Task: estimate the scalar-relativistic r2SCAN result for a pair of neutral Pd and Xe atoms in vacuum (head-on approach along the lowest potential curve found, at the stated c.m. energy) (remark: not checked against measurements).
Answer: classical turning point at 1000 eV 0.724 Å and classical turning point at 3000 eV 0.523 Å

Q: What does ωB97M-V//ωB97X-D3(BJ) give for the gas-phase dissociative electron attachment e⁻ + CrCp2 → CrCp + Cp⁻ (remark: not checked against measurements)?
A: The Eth (thermochemical, 0 K) is 2.03 eV.

Q: What does rev-vdW-DF2 give for Si-terminated tetragonal WSi2(112) with one W atom 5.1 Å below the surface replaced by Cu?
A: The height of Cu relative to the top atomic plane of the clean surface is -5.15 Å, the Cu off-centering distance is 0.04 Å, the nearest Cu–Si separation is 2.58 Å, the Cu Bader charge is -0.01 e and the largest atomic displacement in the host lattice is 0.12 Å.

Q: What does PBE0-D3(BJ)//ωB97X-D3(BJ) give for the gas-phase dissociative ionization e⁻ + Mg(thd) → Mg + thd⁺ (rearranged) + 2 e⁻ (thd: 2,2,6,6-tetramethyl-3,5-heptanedionato) (remark: not checked against measurements)?
A: The Eth (thermochemical, 0 K) is 9.54 eV.

Q: What does RPBE//r2SCAN+rVV10 give for the reaction SiH3CH3(g) → SiH2CH3* + H* (dissociative adsorption) at the two atoms of one dimer (bare Si and bare Si) on clean Si(001)-(2×1) with a single substitutional P in the top layer, at the nearest equivalent site not directly bonded to the reaction site (lateral cell area of 2.36 nm²) (remark: r2SCAN+rVV10 missed its lab check on barriers)?
A: The activation barrier relative to the adsorbed state is 0.23 eV, the saddle-point energy relative to the separated reactants is 0.29 eV, the activation energy of the reverse reaction is 2.04 eV and the overall kinetic barrier (largest cumulative energy climb between any state and a later one) is 0.29 eV.

Task: estimate the r2SCAN meta-GGA result for the bcc Mo(110)/Mo(110) interface with 21.4 × 10¹⁴ O atoms/cm² between the two sides (stack order bottom → top, close-packed rows ∥) (remark: an idealized interface; a lower structure may exist).
Answer: mean Bader net charge q of the O atoms in the interfacial layer -1.14 e and nearest-neighbor O-Mo distance (shortest) 2.00 Å

Q: What does r2SCAN+rVV10 give for the reaction [C6H6N]* + RuCp2 → C5H5* + [C6H6N]Ru(C5H5) (RuCp2 = bis(cyclopentadienyl)ruthenium) at a full inhibitor layer of aniline (bound by aniline → C6H6N* + ½ H2; 5.4 per nm²) on clean (111) surface of copper (slab cell with a surface area of 1.48 nm²) (remark: not checked against measurements; a surface atom is drawn up, over an unknown barrier)?
A: The reaction energy from the separated reactants to the separated products is 3.81 eV.

Q: What does r2SCAN+rVV10 give for the etch step *RuBr + *Br → RuBr2(g) (the Ru is an adatom, and takes Br from the terrace) on Ru(0001) with 1.0 Br per nm² on its terrace (1.01 nm² cell) (remark: not checked against measurements; the open-shell product is less sure)?
A: The net reaction energy after product desorption is 5.32 eV and the energy change on desorption of the gaseous product is 5.34 eV.

Task: estimate the HSE06 ΔSCF on r2SCAN+rVV10 geometries result for a C atom (bonded to 3 H and Al) of intact adsorbed AlMe2(OiPr) on hydroxylated (-111) surface of monoclinic HfO2 with 2.3 terminal and 2.3 bridging OH groups per nm² (surface concentration Γ = 0.76 nm⁻²) (remark: not checked against measurements).
Answer: C 1s core-level shift with respect to C bound to 3 H and Al in gaseous dimethylaluminum isopropoxide -1.70 eV

Task: estimate the rev-vdW-DF2 result for SiClF* → SiCl* + F* on the Si-terminated CoSi2(111) surface (remark: not checked against measurements).
Answer: reaction energy relative to isolated adsorbed species, without coadsorbate interactions 0.21 eV

Q: What does r2SCAN+rVV10//rev-vdW-DF2 give for *BHF → *BH + *F over Ir(111) (remark: not checked against measurements)?
A: The reaction energy relative to isolated adsorbed species, without coadsorbate interactions is 0.39 eV.

Task: estimate the CCSD(T)//ωB97X-D3(BJ) result for gaseous MoCl(NMe2) (name: chloro(dimethylamido)molybdenum) (remark: not checked against measurements).
Answer: vertical ionization potential 7.60 eV, adiabatic ionization energy 6.90 eV and vertical electron affinity 0.78 eV

Q: What does transition-state theory on ωB97M-V//r2SCAN+rVV10 give for the reaction Mo(CO)5* + H2 → Mo(CO)5(H2) (which leaves the surface) on a-Ta2O5 surface (4.7 OH·nm⁻²) after conversion of Mo(CO)6 to Mo(CO)5* with CO evolution (1.27 nm² supercell, gas pressure 10 Pa) (remark: not checked against measurements; one patch of a glass that a learned potential made; the slab has a lower form)?
A: The Arrhenius parameter Ea for the rate constant from the adsorbed state at 250 °C is 0.72 eV, the log10 of the surface reaction rate constant relative to the adsorbed state, k in s⁻¹, T = 250 °C is 5.8, the base-10 logarithm of the reverse rate coefficient in s⁻¹ at 250 °C is 8.9, the Arrhenius activation energy for desorption of the gaseous product at 250 °C is 0.67 eV, the base-10 logarithm of the product desorption rate constant in s⁻¹ at 250 °C is 11.7 and the log10 of the reaction probability per surface collision at 250 °C is -6.0.

Task: estimate the r2SCAN meta-GGA result for an O atom (bonded to 2 In, 1 Ga and 1 Zn; 2.63 Å from the defect) at interstitial H (charge -1; as H on metal; nearest metals In at 2.1 Å, In at 2.1 Å, Zn at 2.7 Å, Ga at 2.7 Å and In at 2.7 Å) in amorphous InGaZnO4 (remark: such values missed their lab check; a learned potential made the glass; usually not the lowest form at this charge).
Answer: ¹⁷O QCC (C_Q) 4.40 MHz and asymmetry ηQ of the quadrupole coupling tensor 0.66

Task: estimate the r2SCAN+rVV10 result for F-substituted, OH-terminated amorphous Al2O3 (rearranged, 0.9 OH nm⁻² replaced) (A = 1.11 nm² per surface cell) (remark: from a provisional projection; one patch of a glass that a learned potential made).
Answer: average Al-O back-bond ICOHP before surface modification (bonds that stay intact, surface Al that receives 1 added F) -5.72 eV and average Al-O back-bond ICOHP after surface modification (unbroken bonds, surface Al with 1 added F) -5.75 eV

Task: estimate the a mean-field microkinetic model on RPBE//rev-vdW-DF2 (worse than guessing on published processes) result for thermal ALD, film: MoSi2, starting surface: tetragonal MoSi2(112), Si-terminated, pulse sequence: MoOCl4, Si3H8 (doses: 10 Pa for 2 s then 100 Pa for 10 s, with 5 s purges) (remark: this model missed its lab check; some by-products' volatility is assumed; saturation is unsure, as dense layers rebuild the surface; etching, with solid SiO2 favoured; that may be false, as this functional puts deposition too far uphill; etching may be this functional's error).
Answer: net Mo GPC at 200 °C -0.60 atoms/nm² and net Si GPC at 200 °C -1.2 atoms/nm²